Computed values

Calculations on P on Si's site next to Y on Hf's site in HfSiO4 (space group I41/amd) (charge -2, C1 symmetry) with HSE06 at r²SCAN's lattice yield an interatomic distance d_P–O from the defect P, averaged over 3 adjacent O atoms of 1.569 Å.